Simulation summary

a shorted capacitor of tetragonal (P42/nmc) ZrO2 (100) between RuAl(110) electrodes, 8 cation planes thick, clamped to the polar phase's lattice, pseudocubic indices, fourfold axis in the plane along the polar phase's long axis, CsCl-type RuAl strained to fit the film, abrupt single-domain model, at the narrower of its two interfaces by r2SCAN+rVV10 (remark: not checked against measurements) → interface distance d from the film's terminal cations to the electrode's first atomic layer 2.53 Å, buckling of the first electrode layer 0.57 Å, Q_Bader/A of the electrode's nearer half 2.71 e/nm², ⟨q_Bader⟩ of the film's outermost O atoms -1.42 e, height of the film's outermost O atom relative to its last cation plane 1.25 Å
shorted capacitor of tetragonal (P42/nmc) Hf0.5Zr0.5O2 (100) between O-ended RuO2(100) electrodes, 8 cation planes thick, ordered alloy, clamped to the polar phase's lattice, pseudocubic indices, fourfold axis in the plane along the polar phase's long axis, rutile RuO2 strained to fit the film, abrupt single-domain model, at the wider of its two interfaces by r2SCAN+rVV10 (remark: not checked against measurements; an electrode reconstructed; the film reconstructed here) → interface distance d from the film's terminal cations to the electrode's first atomic layer 1.66 Å, buckling of the first electrode layer 0.45 Å, Q_Bader/A of the electrode's nearer half -1.32 e/nm², ⟨q_Bader⟩ of the film's outermost O atoms -1.13 e, height of the film's outermost O atom relative to its last cation plane 1.12 Å